Calculated properties

crystal	space group	case	functional	result
OF2	Pnma	-	HSE06 hybrid DFT	theoretical Eg 5.46 eV
Y3CuC4	Immm	wavelength: 633, thickness: 10	PBE, from the optical spectrum	Drude plasma frequency 3.05 eV
Ta3Mo2Rh3Si4	Pm	-	r2SCAN meta-GGA	atomic volume 14.6 Å³/atom
ordered Ga0.5Al0.5VO4	Cm	-	r2SCAN meta-GGA	ρ 4.12 g/cc; energy above the lowest-energy combination of other phases 22 meV per atom; atomization energy per atom 5.78 eV per atom
Li3Ca4IrN4	Pmmm	-	r2SCAN meta-GGA	theoretical Eg 0.00 eV
Tl2Bi	P-62m	-	r2SCAN meta-GGA	formation energy per atom 0.00 eV per atom
Rb2(N3)Br	I4/mcm	-	r2SCAN meta-GGA	ρ 3.36 g/cc; energy above the lowest-energy combination of other phases 2 meV per atom; atomization energy per atom 3.65 eV per atom
NbO2F	Cmmm	-	r2SCAN meta-GGA	magnetic moment 0.00 μB per atom
Ag3TeI	Cc	-	r2SCAN with spin-orbit coupling	r2SCAN Rashba coefficient αR at the valence band maximum 1.85 eV Å; valley splitting at the valence band maximum (r2SCAN) 0.000 meV
LiCd2BrCl4	P3m1	-	r2SCAN+D4	formation energy per atom -1.50 eV per atom
TaTeS	R3m	-	r2SCAN with spin-orbit coupling	average band spin splitting at the Fermi energy calculated with r2SCAN 234 meV
Te6O11Cl2	P2_1	-	a learned potential, harmonic, on a structure that the potential relaxed and DFT didn't	lowest Γ-point optical phonon frequency from a machine-learned potential (negative if imaginary) 30 cm-1; ML-potential frequency of the top Gamma-point phonon excluding the LO shift 836 cm-1; lowest vibrational wavenumber among modes that double the unit cell (machine-learned force field, negative when imaginary) 10 cm-1; largest imaginary phonon frequency from a machine-learning potential (given as negative, 0 if none) 0 cm-1; maximum phonon frequency (machine-learning potential) 849 cm-1; ⟨ωph⟩ (ML potential) 312 cm-1